Simulation summary

r²SCAN gives indium-site yttrium in ordered In0.125Al0.875N (Cm, monoclinic) (ordered alloy) a number of singly occupied orbitals in the +1 charge state of 1 and a number of singly occupied orbitals in the 0 charge state of 0.0.
r²SCAN predicts that B on As's site in CuAu-ordered GaAlAs2 (P-4m2) (an ordered alloy) has a number of singly occupied orbitals in the -1 charge state of 1, a number of singly occupied orbitals in the -2 charge state of 0.0 and a B site-projected magnetic moment inside the PAW augmentation sphere, defect charge -1 of 0.07 μB.
r²SCAN gives C on F's site in alpha-AlF3 (R-3c) (remark: the spin is unsure) a number of singly occupied orbitals in the -3 charge state of 0.0, a C site-projected magnetic moment inside the PAW augmentation sphere, defect charge +2 of 0.48 μB, a C site-projected magnetic moment inside the PAW augmentation sphere, defect charge 0 of 0.49 μB, a C site-projected magnetic moment inside the PAW augmentation sphere, defect charge -1 of 0.84 μB and a C site-projected magnetic moment inside the PAW augmentation sphere, defect charge -2 of 0.39 μB.
r2SCAN+rVV10 gives aluminum-site copper in ordered In0.75Al0.25As (P-43m, cubic) (ordered alloy) (remark: the spin is unsure) a number of singly occupied orbitals in the -1 charge state of 1, a number of singly occupied orbitals in the -2 charge state of 0.0 and a Cu site-projected magnetic moment inside the PAW augmentation sphere, defect charge -1 of 0.22 μB.
r²SCAN gives aluminum-site calcium in zinc-blende AlAs (F-43m, cubic) a number of singly occupied orbitals in the +1 charge state of 0.0, a number of singly occupied orbitals in the 0 charge state of 1 and a number of singly occupied orbitals in the -1 charge state of 0.0.
r2SCAN+rVV10 predicts that selenium-site tin in alpha-GeSe has a number of singly occupied orbitals in the 0 charge state of 0.0, a number of singly occupied orbitals in the -1 charge state of 1, a number of singly occupied orbitals in the -2 charge state of 0.0 and a Sn site-projected magnetic moment inside the PAW augmentation sphere, defect charge -1 of 0.18 μB.
r²SCAN predicts that interstitial O in zinc-blende CdS (F-43m) (remark: the spin is unsure; a lower state may be missing) has a number of singly occupied orbitals in the +1 charge state of 1, a number of singly occupied orbitals in the 0 charge state of 0.0, a number of singly occupied orbitals in the -2 charge state of 0.0 and an O site-projected magnetic moment inside the PAW augmentation sphere, defect charge +1 of 0.25 μB.
r²SCAN gives silicon-site strontium in 4H-CSi (2a site, CN = 4 (C), d_avg = 1.88 Å) (remark: the spin is unsure) a number of singly occupied orbitals in the +2 charge state of 4, a number of singly occupied orbitals in the +1 charge state of 3, a number of singly occupied orbitals in the 0 charge state of 2, a number of singly occupied orbitals in the -1 charge state of 1, a number of singly occupied orbitals in the -2 charge state of 0.0 and a Sr site-projected magnetic moment inside the PAW augmentation sphere, defect charge +2 of 0.49 μB.
r²SCAN gives Si on O's site in B-Ta2O5 (C2/c) (on the 4e site with 2 Ta neighbours at a mean 1.91 Å) a number of singly occupied orbitals in the +1 charge state of 1.
r²SCAN predicts that As on N's site in wurtzite AlN (P63mc) (remark: the spin is unsure) has a number of singly occupied orbitals in the +6 charge state of 0.0, a number of singly occupied orbitals in the +2 charge state of 2, a number of singly occupied orbitals in the +1 charge state of 1, a number of singly occupied orbitals in the 0 charge state of 0.0, an As site-projected magnetic moment inside the PAW augmentation sphere, defect charge +2 of 0.58 μB and an As site-projected magnetic moment inside the PAW augmentation sphere, defect charge +1 of 0.29 μB.
r²SCAN gives La on Ti's site in tetragonal BaTiO3 (P4mm) (remark: the perfect host is probably unstable at 0 K) a number of singly occupied orbitals in the 0 charge state of 1 and a number of singly occupied orbitals in the -1 charge state of 0.0.
r²SCAN predicts that oxygen-site hydrogen in tetragonal O3PbTi (P4mm, tetragonal) (site 1b, first coordination shell 1 × Ti, average site–Ti distance 1.76 Å) has a number of singly occupied orbitals in the +1 charge state of 0.0 and a number of singly occupied orbitals in the 0 charge state of 1.
r²SCAN predicts that interstitial molybdenum in cubic Dy2O3 (remark: the spin is unsure; a lower state may be missing; 4f moments left out) has a number of singly occupied orbitals in the 0 charge state of 0.0, a Mo site-projected magnetic moment inside the PAW augmentation sphere, defect charge +5 of 0.79 μB, a Mo site-projected magnetic moment inside the PAW augmentation sphere, defect charge +4 of 1.48 μB, a Mo site-projected magnetic moment inside the PAW augmentation sphere, defect charge +3 of 2.28 μB, a Mo site-projected magnetic moment inside the PAW augmentation sphere, defect charge +2 of 1.55 μB and a Mo site-projected magnetic moment inside the PAW augmentation sphere, defect charge +1 of 0.75 μB.
r²SCAN gives In on Hf's site in HfZrO4 (P21) (an ordered alloy) a number of singly occupied orbitals in the +1 charge state of 0.0, a number of singly occupied orbitals in the 0 charge state of 1 and a number of singly occupied orbitals in the -1 charge state of 0.0.
r2SCAN+rVV10 predicts that boron-site rhodium in hexagonal BN (remark: the spin is unsure) has a number of singly occupied orbitals in the +2 charge state of 0.0, a number of singly occupied orbitals in the +1 charge state of 1, a number of singly occupied orbitals in the 0 charge state of 0.0, a number of singly occupied orbitals in the -1 charge state of 1, a number of singly occupied orbitals in the -3 charge state of 1 and a Rh site-projected magnetic moment inside the PAW augmentation sphere, defect charge +1 of 0.53 μB.
r2SCAN+rVV10 gives interstitial Ni in wurtzite CdSe (P63mc) (remark: a lower state may be missing) a number of singly occupied orbitals in the +2 charge state of 2, a number of singly occupied orbitals in the +1 charge state of 1, a number of singly occupied orbitals in the 0 charge state of 0.0, a Ni site-projected magnetic moment inside the PAW augmentation sphere, defect charge +2 of 1.33 μB and a Ni site-projected magnetic moment inside the PAW augmentation sphere, defect charge +1 of 0.84 μB.
r²SCAN gives interstitial W in rutile SnO2 (P42/mnm) (remark: the spin is unsure; a lower state may be missing) a number of singly occupied orbitals in the +4 charge state of 0.0, a number of singly occupied orbitals in the +3 charge state of 1 and a W site-projected magnetic moment inside the PAW augmentation sphere, defect charge +3 of 0.86 μB.
r²SCAN gives oxygen-site silicon in rutile (O2Ti) a number of singly occupied orbitals in the +6 charge state of 0.0 and a number of singly occupied orbitals in the +3 charge state of 1.
r²SCAN gives germanium-site barium in ordered Ge0.25Si0.75 (P-4m2, tetragonal) (ordered alloy) a number of singly occupied orbitals in the 0 charge state of 0.0, a number of singly occupied orbitals in the -1 charge state of 1 and a Ba site-projected magnetic moment inside the PAW augmentation sphere, defect charge -1 of 0.01 μB.
r2SCAN+rVV10 predicts that selenium-site carbon in ordered GeSe0.75S0.25 (P-1, triclinic) (atomically ordered alloy, substitution at the 2i Wyckoff site, 3 neighbouring Ge atoms, average site–Ge distance 2.57 Å) has a number of singly occupied orbitals in the 0 charge state of 0.0, a number of singly occupied orbitals in the -1 charge state of 1, a number of singly occupied orbitals in the -2 charge state of 0.0 and a C site-projected magnetic moment inside the PAW augmentation sphere, defect charge -1 of 0.06 μB.
r²SCAN gives interstitial Na in cubic Sc2O3 (Ia-3) (remark: a lower state may be missing) a number of singly occupied orbitals in the +1 charge state of 0.0, a number of singly occupied orbitals in the 0 charge state of 1 and a Na site-projected magnetic moment inside the PAW augmentation sphere, defect charge 0 of 0.00 μB.
r²SCAN predicts that interstitial Co in zinc-blende GaAs (F-43m) (remark: a lower state may be missing) has a number of singly occupied orbitals in the +1 charge state of 2 and a Co site-projected magnetic moment inside the PAW augmentation sphere, defect charge +1 of 1.82 μB.
r²SCAN predicts that silicon-site palladium in sinoite (N2OSi2) (remark: the spin is unsure) has a number of singly occupied orbitals in the +2 charge state of 0.0, a number of singly occupied orbitals in the +1 charge state of 1, a number of singly occupied orbitals in the -1 charge state of 1, a number of singly occupied orbitals in the -3 charge state of 1, a number of singly occupied orbitals in the -4 charge state of 0.0 and a Pd site-projected magnetic moment inside the PAW augmentation sphere, defect charge +1 of 0.34 μB.
r²SCAN predicts that strontium-site nickel in tausonite (O3SrTi) has a number of singly occupied orbitals in the +2 charge state of 0.0, a number of singly occupied orbitals in the +1 charge state of 1, a number of singly occupied orbitals in the -1 charge state of 1, a Ni site-projected magnetic moment inside the PAW augmentation sphere, defect charge +1 of 0.88 μB and a Ni site-projected magnetic moment inside the PAW augmentation sphere, defect charge -1 of 0.90 μB.
r2SCAN+rVV10 gives tungsten-site strontium in tungstenite (S2W) (P63/mmc, hexagonal) (remark: the spin is unsure) a number of singly occupied orbitals in the 0 charge state of 0.0.
r²SCAN gives Zn on Al's site in ScAl7N8 (Cm) (an ordered alloy, on the 2a site with 4 N neighbours at a mean 1.91 Å) a number of singly occupied orbitals in the 0 charge state of 1 and a number of singly occupied orbitals in the -1 charge state of 0.0.
r²SCAN gives interstitial Ti in MgO (Fm-3m) (remark: the spin is unsure; a lower state may be missing) a number of singly occupied orbitals in the +3 charge state of 1, a number of singly occupied orbitals in the +2 charge state of 0.0, a number of singly occupied orbitals in the +1 charge state of 3, a number of singly occupied orbitals in the 0 charge state of 2, a Ti site-projected magnetic moment inside the PAW augmentation sphere, defect charge +3 of 0.86 μB and a Ti site-projected magnetic moment inside the PAW augmentation sphere, defect charge +1 of 2.13 μB.
r²SCAN predicts that a substitutional bromine impurity in diamond-cubic Ge has a number of singly occupied orbitals in the +2 charge state of 1, a number of singly occupied orbitals in the +1 charge state of 0.0, a number of singly occupied orbitals in the 0 charge state of 1, a number of singly occupied orbitals in the -1 charge state of 0.0, a Br site-projected magnetic moment inside the PAW augmentation sphere, defect charge +2 of 0.07 μB and a Br site-projected magnetic moment inside the PAW augmentation sphere, defect charge 0 of 0.06 μB.
r2SCAN+rVV10 predicts that Bi on W's site in 2H-WSe2 (P63/mmc) (remark: the spin is unsure) has a number of singly occupied orbitals in the -2 charge state of 1 and a Bi site-projected magnetic moment inside the PAW augmentation sphere, defect charge -2 of 0.01 μB.
r²SCAN gives interstitial tantalum in O6Pb2TiZr (R3m, rhombohedral) (remark: the spin is unsure; a lower state may be missing; the guest may have taken a host atom's site) a number of singly occupied orbitals in the +5 charge state of 0.0, a number of singly occupied orbitals in the +4 charge state of 1 and a number of singly occupied orbitals in the +3 charge state of 0.0.
r²SCAN predicts that interstitial F in alpha-quartz GeO2 (P3121) (remark: the spin is unsure; a lower state may be missing; the guest may have taken a host atom's site) has a number of singly occupied orbitals in the +2 charge state of 1 and a F site-projected magnetic moment inside the PAW augmentation sphere, defect charge +2 of 0.01 μB.
r²SCAN predicts that gallium-site vanadium in GaInO4Zn (R3m, rhombohedral) has a number of singly occupied orbitals in the +2 charge state of 0.0, a number of singly occupied orbitals in the +1 charge state of 1, a number of singly occupied orbitals in the 0 charge state of 2, a V site-projected magnetic moment inside the PAW augmentation sphere, defect charge +1 of 0.97 μB and a V site-projected magnetic moment inside the PAW augmentation sphere, defect charge 0 of 1.81 μB.